[DFT-LDA] Sc2CuLiS4 (space group I-42m): atomic volume = 20.4 Å³ per atom
[rev-vdW-DF2] Sn2ZrSe6 (space group C2/m): atomic volume = 26.7 Å³ per atom